Simulation summary

The Ga–Be complex (Ga_As–Be_Ga) in cubic gallium arsenide (charge +1, atom: Be with 3 As at 2.21 to 2.22 Å and 1 Ga at 2.79 Å, part of the defect) was studied in HSE06 ΔSCF on r2SCAN geometries (remark: such values missed their lab check, which had only other elements; the ground state's spin is unsure; one k-point can split like atoms by about 0.3 eV), where its Be 1s binding energy minus that of beryllium substituting for gallium in charge state -1 equals 0.78 eV. The N–Be complex (N_B–Be_B) in h-boron nitride (#194) (at the measured lattice, charge +1, atom: Be with 3 N at 1.52 to 1.62 Å, part of the defect) was studied in r2SCAN ΔSCF (remark: such values missed their lab check, which had only other elements), where its Be 1s binding energy minus that of beryllium substituting for boron in charge state -1 equals 2.78 eV.